- diamond-cubic Ge in Fd-3m, B_{Ge} center, in the q = -1 charge state: PBEsol (remark: from a small supercell, whose images affect the defect strongly; the host's gap nearly or wholly closes in this functional) stretching force constant between boron and each of its 4 nearest germanium atoms 5.6 eV/Å²